Computed values

Q: What does vdW-DF3-opt1 give for Bi-site Ge (GeBi) (11-fold site) in a sheet of BiCu (sublattice concentration 1/16) (remark: doubtful)?
A: The work function Φ is 4.01 eV.

Task: estimate the HSE06 result for Cd-site Na (NaCd) in tetragonal copper cadmium germanium selenide (sublattice concentration 1/4) (remark: doubtful: it includes the strain energy of another functional's geometry).
Answer: substitution energy 0.28 eV

Q: What does r2SCAN+D3(BJ) give for the (010) surface of BaCa3Ge2 (Pmc21) (9.0 Å film)?
A: The conduction band minimum below the vacuum level is 2.35 eV.

Task: estimate the PBEsol result for Pt-site Ag (AgPt) (site 3 of 5) in CuNi3Pt12 (P4/mmm) (4.17% Ag-doped) (remark: doubtful).
Answer: net μ_spin per cell 4.887 μB

Q: What does PBEsol give for Y6Ni2Li3CuAl6 (P-6)?
A: The formation energy per atom is -0.36 eV/atom.

Q: What does PBEsol give for Mn substituting for Ni (6-fold site) in BaCaNi4Ge2 (P-6m2) (1 in 16)?
A: The density of states N(E) averaged over approximately EF ± 0.4 eV is 0.650 states/eV per atom, the spin polarisation in the vicinity of the Fermi level is -4.75 %, the net μ_spin per cell is 3.388 μB and the largest local magnetic moment (spin contribution) is 3.024 μB.

Q: What does r²SCAN give for Ru substituting for Y in rock-salt YN (Fm-3m) (6.25% Ru)?
A: The unit-cell edge length a is 4.851 Å, the avg. dopant–NN distance (6 neighbors) is 2.376 Å and the volume change per atom is -2.744 %.

Task: estimate the HSE06 result for the (001) surface of Mg2GeO4 (Fddd) (10.8 Å film).
Answer: average nearest-neighbour interatomic distance 1.821 Å, separation of the film's two opposite outermost atomic planes 9.596 Å and shortest nearest-neighbor distance 1.740 Å